DFT results

| Formula | Space group | Theory | Result |
|---|---|---|---|
| Y3NTe3 | Pnma | r2SCAN+rVV10 | formation enthalpy -1.75 eV per atom |
| Ta₂BAs | P6₃/mmc | r²SCAN | occupation n_4p per As atom 3.6; arsenic 4p band centre (filled states only, Fermi level at zero) -3.93 eV |
| K₂TcI₂Br₄ | C2/m | r2SCAN+rVV10 | distance between the nearest technetium and bromine atoms 2.52 Å; distance between the nearest technetium and iodine atoms 2.74 Å; distance between the nearest potassium and bromine atoms 3.39 Å |
| YCuAg | C2/m | r²SCAN | average volume per atom 19.6 Å³/atom |